orthorhombic beryllium silicon nitride in Pna2_1, no. 33 by the Bethe-Salpeter equation for an X-ray absorption spectrum (on r2SCAN's bands) → cross-section at the first peak of the Be K edge by the Bethe-Salpeter equation 6.100 Mb
BeCH4Cl2 in Ama2 by the Bethe-Salpeter equation for an X-ray absorption spectrum (on r2SCAN's bands) → cross-section at the first peak of the Be K edge by the Bethe-Salpeter equation 27.1 Mb